compound & method & remark & energy of the segregated solute minus that at its most stable site in bulk Cu [eV] \\
\hline
Ag migration along the Σ5 (310)[001] symmetric tilt grain boundary in fcc Cu & GGA-PBEsol & the same calculation in r2SCAN missed its lab check & -0.77 \\